Within hybrid DFT (HSE06), Sr4Mg2In6Al7Cd (Amm2) (middle pair) (remark: doubtful: it includes the strain energy of another functional's geometry) is found to have a defect–defect interaction energy (negative if attractive) of 0.127 eV.
Ta9Zn2Pd25 (Cm) (close pair) was studied in PET-OMAD-S (machine-learned potential), where its defect–defect interaction energy (negative if attractive) equals 0.297 eV.